DFT results

## Ca2PtAu2 (C2/m)
r2SCAN results
principal EFG component V_zz at the Pt site: 13.9 ×10²¹ V/m²
asymmetry parameter η of the Pt EFG tensor: 0.69

## Sn2Sb2Te5 (P-3m1), holes
HSE06 with spin–orbit coupling results
Seebeck coefficient (1e+21 cm⁻³ doping, 300 K): 35 μV/K